Calculated properties

Within r2SCAN+rVV10, a short-circuited Hf(0001)/wurtzite Ga0.67Sc0.33N(0001)/Hf(0001) capacitor (8 cation planes thick, ordered alloy with zigzag chains of the rarer cation, hcp Hf strained to fit the film, single domain, at the interface that the polarization points away from) (remark: not checked against measurements; an interface reacted; the film reconstructed here) is found to have a density of atomic contacts across the interface between film-side N and electrode-side Hf of 52.8 per nm², a shortest distance from a film nitrogen atom to an electrode hafnium atom of 2.04 Å, an average N(film)–Hf(electrode) bond length of 2.22 Å, a density of atomic contacts across the interface between film-side Ga and electrode-side Hf of 21.1 per nm², a shortest distance from a film gallium atom to an electrode hafnium atom of 2.77 Å and an average Ga(film)–Hf(electrode) bond length of 2.92 Å.